Task: estimate the r2SCAN+rVV10 result for MoO2Cl2 adsorbed on a full inhibitor layer of 3-hexyne (bound by hexyne → C6H9* + ½ H2; 2.7 per nm²), less one molecule per cell, on clean (111) surface of copper (1.48 nm² cell).
Answer: shortest distance from the molecule's Cl to the surface's Cu 2.44 Å, shortest distance from the molecule's Mo to the surface's Cu 2.69 Å, elevation of the precursor's Mo above the highest non-hydrogen atom of the undisturbed layer -1.1 Å and Bader charge of the adsorbate -1.01 e